{"formula": "the reaction SiN(CH3)2* + H* → HN(CH3)2* + Si* on Ni/Si-terminated NiSi(010) (axes b < a < c)", "xc": "harmonic transition-state theory on r2SCAN+rVV10//rev-vdW-DF2", "remark": "the same calculation in rev-vdW-DF2 missed its lab check on barriers; the saddle is only one stage's, and another may be higher; DFT didn't follow the whole path", "log10 k_fwd (s⁻¹ per site, unit coverages) at 200 °C": -6.1, "log10 k_fwd (s⁻¹ per site, unit coverages) at 300 °C": -2.7, "log10 k_fwd (s⁻¹ per site, unit coverages) at 400 °C": -0.2, "log10 of the reverse rate constant in s⁻¹ at 300 °C, per site at unit coverages": 0.8}
{"formula": "Si(100)-(2×1):Br with one Br on each dimer atom", "case": "etch step (*Si)2SiBr2 + HBr(g) → (*Si)SiBr3 + *SiH (HBr breaking the Si-Si back bond; once the site has reacted with 1 Br2), 1.18 nm² cell", "xc": "ωB97M-V//r2SCAN+rVV10", "remark": "not checked against measurements; includes the strain of a crowded layer; one ligand starts as a bridge to another atom", "reactant adsorption energy before reaction (negative means binding) [eV]": -0.21}
{"formula": "nickel monoaluminide", "sg": "Pm-3m", "case": "beryllium diffusion by exchange with a vacancy, on Al's site, paired with a vacancy of Al", "xc": "DFT-r2SCAN", "remark": "not checked against measurements; in the lowest pair an atom of Ni has filled the Al vacancy and left its own site empty", "solute–vacancy binding enthalpy at 0 K (positive when the pair is bound) [eV]": 0.01}
{"formula": "wurtzite gallium nitride", "sg": "P63mc", "case": "scandium–vacancy complex (ScGa–VGa), charge 0, spin 3/2, about Cs symmetry, nucleus: Ga with 4 N at 1.93 to 1.95 Å, 1.93 Å from the atom with the most spin, mean of 2 alike", "xc": "DD-PBE0 on HSE06 geometries", "remark": "the isotropic part lacks core polarization", "⁶⁹Ga isotropic hyperfine coupling [MHz]": -31.9, "anisotropic part (A∥ − a_iso)/2 of the ⁶⁹Ga hyperfine interaction [MHz]": 0.24}
{"formula": "Mo(110) with no preadsorbed species", "case": "band of the C-H stretch of CH3 bonded to Ga and Mo (the lower in wavenumber of 2 such; one mode per cell) at the reacting site after the step GaMe3 → GaMe2* + Me*, 1.1 nm² cell", "xc": "DFT-PBEsol", "remark": "such values missed their lab check in r2SCAN+rVV10; the product may have lower forms", "vibrational frequency in the harmonic approximation [cm⁻¹]": 2576}
{"formula": "the reaction RuO* → Ru* + O* on Al/Ru-terminated RuAl(110)", "xc": "rev-vdW-DF2", "remark": "this method missed its lab check", "activation barrier relative to the adsorbed reactant [eV]": 0.23}
{"formula": "β-Si3N4(0001) terminated with 6.0 NH2 and 6.0 NH groups per nm²", "case": "reaction N-Si(NCO)3* + NH3 → N-Si(NCO)2(NH2)* + HNCO (co-reactant's ligand exchange; following N-H* + Si(NCO)4 → N-Si(NCO)3* + HNCO; the grafted Si is bonded to one NH of the surface), 1.50 nm² cell", "xc": "HSE06-D3(BJ)//r2SCAN+rVV10", "remark": "r2SCAN+rVV10 missed its lab check on barriers; a higher saddle may lie on the way", "energy barrier relative to the adsorbed reactants [eV]": 0.53, "energy of the transition state with respect to the infinitely separated reactants [eV]": 0.19}
{"formula": "amorphous In-Ga-Zn-O (In:Ga:Zn = 10:1:1)", "case": "O atom (bonded to 4 In; 3.34 Å from the defect) at an O vacancy (charge 0; the missing O was bonded to 4 In; nearest metals In at 1.7 Å, In at 2.0 Å, In at 2.5 Å, In at 2.9 Å and Zn at 3.7 Å)", "xc": "LAK on r2SCAN geometries", "remark": "such values missed their lab check; a learned potential made the glass; the sign means little, as η is near 1", "¹⁷O quadrupole coupling C_Q (eQV_zz/h) [MHz]": 2.28}
{"formula": "inward migration of N at the IrSi(011) surface with Si termination", "case": "axes b < a < c, the most weakly bound atom of an adsorbed layer of 5.1 N atoms/nm² (4 per cell), with the others left on the surface, from its most stable site on the surface to that up to 2.15 Å deep", "xc": "rev-vdW-DF2 + harmonic transition-state theory", "remark": "not checked against measurements; the layer reconstructs the surface, and other reconstructions may be lower; metastable, as a structure with two adatoms bonded lies lower; a whole plane shifted sideways, so it may depend on the slab's size; the saddle leads to a state with another adatom moved", "rate constant at 200 °C expressed as log₁₀(k/s⁻¹)": -12.2, "rate constant at 300 °C expressed as log₁₀(k/s⁻¹)": -7.8, "rate constant at 400 °C expressed as log₁₀(k/s⁻¹)": -4.8}
{"formula": "Ni3Si", "sg": "Pm-3m", "case": "Ir migration by the interstitial mechanism", "xc": "DFT-r2SCAN", "remark": "not checked against measurements", "migration barrier within the (100) plane [eV]": 1.39, "migration barrier in all three dimensions [eV]": 1.46, "formation energy of the highest transition state for Ir migration, referenced to bulk Ir [eV]": 5.35}
{"formula": "hydroxylated monoclinic HfO2(-111), with 2.3 terminal OH, 2.3 bridging OH and 2.3 H2O per nm²", "case": "surface O atom (bonded to 2 H and Hf; accepting an H bond from O, donating an H bond to N, donating an H bond to O; 0.3 Å below the adsorbate-free surface's top heavy atom) beside reacted Hf(NMe2)4 (split into C6H19HfN3 (with H from the slab, on Hf and O) and C2H7N (with H from the slab, with no bond to the surface)), coverage 0.76 per nm²", "xc": "HSE06 ΔSCF on r2SCAN+rVV10 geometries", "remark": "its lab check passed, but had no case like this; other products may be lower", "O 1s core ionization energy (relative to the vacuum level of the surface with no adsorbate, calibrated using one experimental peak) [eV]": 537.49, "O 1s binding energy shift relative to the substrate peak [eV]": 2.77}
{"formula": "the gas-phase dissociation Hf(iPr)(NMe2)3⁻ → Hf(NMe2)3⁻ + iPr", "xc": "ωB97M-V//ωB97X-D3(BJ)", "remark": "not checked against measurements; the ion is at best metastable", "energy change on dissociation at 0 K [eV]": 2.32}
{"formula": "rutile SnO2", "sg": "P42/mnm", "case": "Co on Sn's site, charge -1, spin 2, about D2h symmetry, nucleus: Co with 6 O at 2.01 to 2.04 Å, part of the defect and with the most spin", "xc": "DD-PBE0 on HSE06 geometries", "remark": "not checked against measurements", "cobalt-59 electric quadrupole coupling constant eQV_zz/h [MHz]": 220}
{"formula": "gas-phase ligand exchange between InCl3 and SiH2I2 to form InCl2I and SiH2ClI", "xc": "ωB97X-D3(BJ)", "ΔS‡(298 K, 1 bar) relative to separated reactants on the singlet surface [J/(mol K)]": -170.3, "ZPVE term in the enthalpy barrier for the singlet channel with respect to infinitely separated reactants [kJ/mol]": 2.8}
{"formula": "a single Cl adatom on Au(111)", "xc": "RPBE", "remark": "not checked against measurements", "E_ads (vs. isolated atom, negative = bound) [eV]": -2.120}
{"formula": "the reaction CNH2* → CNH* + H* on Pt(111)", "xc": "rev-vdW-DF2", "stretched N-H bond length in the TS geometry (bond breaking) [Å]": 1.44, "TS imaginary mode frequency with a frozen slab (absolute value) [cm⁻¹]": 1291, "Q_ads^TS (Bader, net) [e]": -0.03, "ΔE_ZPE‡ for the forward reaction [eV]": -0.18}
{"formula": "reaction CH* → C* + H* on Si-terminated tetragonal WSi2(112) precovered with 4.8 F per nm²", "case": "1.24 nm² cell", "xc": "harmonic transition-state theory on optB88-vdW//rev-vdW-DF2", "remark": "the same calculation in rev-vdW-DF2 missed its lab check on clean surfaces' barriers; the surface itself rearranges", "log10 of the forward rate constant in s⁻¹ at 200 °C": -4.8, "log10 of the forward rate constant in s⁻¹ at 300 °C": -1.6, "log10 of the forward rate constant in s⁻¹ at 400 °C": 0.7, "log10 of the reverse rate constant in s⁻¹ at 300 °C, per site at unit coverages": 7.5}
{"formula": "gaseous CoCp(CO)(CNMe)", "case": "name: carbonyl(cyclopentadienyl)(methyl isocyanide)cobalt", "xc": "ωB97M-V without VV10//ωB97X-D3(BJ)", "electric dipole moment [D]": 4.32}
{"formula": "Hf0.5Zr0.5O2:(Mg,W) in the polar Pca2₁ phase, on 3.12% and 3.12% of cation sites respectively", "case": "stress-free, one quasi-random Hf15Zr15MgWO64 cell, uniform polarization reversal through the tetragonal structure", "xc": "DFT-r2SCAN", "remark": "not checked against measurements; the tetragonal structure is no minimum here, so the path may pass by others", "energy barrier for polarization reversal [meV per formula unit]": 51.2, "end-point energy difference of the switching path (final minus initial) at fixed dopant arrangement [meV per formula unit]": -0.1, "P_sp (half the switching charge along c) [μC/cm2]": 50.7}
{"formula": "a 2-atom Al cluster on TiN(111), with a full layer of F in the places of the next N", "case": "lowest form found, unreacted with the surface", "xc": "RPBE", "remark": "the same calculation in r2SCAN+rVV10 missed its lab check; rests on an intact structure that is metastable against reacting with the surface; an idealized termination", "excess energy per atom relative to the bulk metal [eV]": 2.21, "binding energy per atom relative to free atoms (positive = bound) [eV]": 0.95}
{"formula": "fluorinated α-Al2O3(0001), with 10.2 F per nm²", "case": "top Al atom (originally bonded to 3 F and 3 O) carrying 3 CH3COO (the surface has 3 F fewer), in a rebuilt form of the surface, 1.37 nm² cell", "xc": "r2SCAN+rVV10", "remark": "the surface has many rebuilt forms, and lower ones may exist", "atoms-in-molecules (AIM) Bader charge of Al [e]": 2.61, "total Bader charge on the ligands [e]": -2.57, "outward displacement of the Al atom [Å]": 0.14, "shortest Al–surface bond length [Å]": 1.84, "number of bonds anchoring the aluminum atom to the surface that remain": 3}
{"formula": "a-As2Se3", "case": "reaction Se-Se + H2 → Se-H + H-Se of one molecule with one Se-Se bond, at one 2.37 Å bond picked for a low product, with the attacked Se bonded to 1 Se and 1 As, and the leaving Se to 1 Se and 1 As at an angle of 97° to the bond", "xc": "r2SCAN+rVV10", "remark": "this method missed its lab check on reaction energies; a learned potential made the glass", "reaction energy ΔE referenced to the isolated molecule and the bare glass, negative if favorable [eV]": 0.00}
{"formula": "reaction Al(N(CH3)2)(C2H5)* → Al(N(CH3)2)* + C2H5* on Al-terminated D023-ZrAl3(110)", "xc": "harmonic transition-state theory on optB88-vdW//rev-vdW-DF2", "remark": "the same calculation in rev-vdW-DF2 missed its lab check on barriers", "log10 of the forward rate constant in s⁻¹ at 200 °C": 4.7, "log10 of the forward rate constant in s⁻¹ at 300 °C": 6.1, "log10 of the forward rate constant in s⁻¹ at 400 °C": 7.1, "log10 of the reverse rate constant in s⁻¹ at 300 °C, per site at unit coverages": 11.3}
{"formula": "Ru(0001) with 0.25 ML of O in hcp hollows, (2×2)", "case": "band of the antisymmetric C-H stretch of CH3 bonded to N (the lower in wavenumber of 2 such; 2 modes per cell) at the reacting site after the step SiMe3(NMe2) → SiMe3* + NMe2*, 1.0 nm² cell", "xc": "DFT-PBEsol", "remark": "such values missed their lab check in r2SCAN+rVV10; the product may have lower forms", "intensity-weighted band center in the harmonic approximation [cm⁻¹]": 2965}